Calculated properties

chalcopyrite CuAlS2 in I-42d, +1% biaxial strain in the (110) plane / r²SCAN / lattice constant a 5.300 Å / c 10.57 Å / crystal density 3.461 g/cm3 / mean NN distance 2.278 Å / shortest bond length from Cu to its first coordination sphere 2.314 Å / longest Cu–neighbour distance in the first coordination sphere 2.320 Å [lab value: unstrained CuAlS2 (I-42d): density = 3.45 g/cm³; unstrained CuAlS2 (chalcopyrite, I-42d): a = 5.31, c = 10.42 Å]
Ag2SnS2Te in Cmc21, +1.5% uniaxial strain along [100] / MACE-MPA-0 (machine-learned potential) / volume 28.0 A^3/atom
monoclinic Ge$_{7}$PbSeTe$_{7}$ in Cm, -4.5% strain along [100], no Poisson relaxation / GGA-PBEsol / strain energy per atom 10.30 meV per atom / uniaxial stress (+ tensile, − compressive) -2.843 GPa
orthorhombic Ag$_{2}$MgS$_{4}$Sn in I222 / AM05 / E$_{form}$ -0.45 eV atom⁻¹